When the conversion of SiHF(SiH3)2 and HOCl to HCl and SiHF(SiH3)(OSiH3) in an aqueous medium (non-ionized species at 1 mol·L⁻¹ in pure water, solvent not modeled explicitly) is calculated with LC-ωPBE-D3(BJ)/SMD//B3LYP-D4 (remark: checked against only a few measurements), the Gibbs energy of reaction at 25 °C is -435.6 kJ/mol.
We ran PBE0-D3(BJ)/SMD//B3LYP-D4 on the aqueous reaction S(O)2(OH)(OOH) + GeH2(OH)(GeH3) → H2SO4 + GeH2(OH)(OGeH3) (undissociated molecules at 1 mol/L in pure water, no explicit solvent) (remark: checked against only a few measurements) and found that its Gibbs energy of reaction at 25 °C is -376.2 kJ/mol.